DFT results

Compound & Space group & Functional & Remark & Magnetic moment per atom [Bohr magnetons per atom] \\
\hline
monoclinic Ga1 Ge1 Pt2 Se8 & P2/m & r²SCAN+D4 & - & 0.00 \\
hexagonal N6 Pb2 Sc7 & P6$_{3}$/mmc & r²SCAN+rVV10 & the magnetic order is undecided & 0.04 \\
monoclinic Ac1 Mo2 N9 W4 & Cm & r2SCAN & - & 0.00 \\
trigonal Cs2 Li3 Lu9 O16 & P$\bar{3}$m1 & r2SCAN & - & 0.00 \\
tetragonal Sb1 Si1 Ta5 W17 & I4mm & r2SCAN & - & 0.00 \\
cubic ordered Na$_{3}$OI$_{0.5}$Br$_{0.5}$ & Fm$\bar{3}$m & r²SCAN+rVV10 & - & 0.00 \\
cubic boron phosphide & - & r2SCAN & - & 0.00 \\
hexagonal Mg2 N5 Zr3 & P6$_{3}$/mmc & r2SCAN & - & 0.00 \\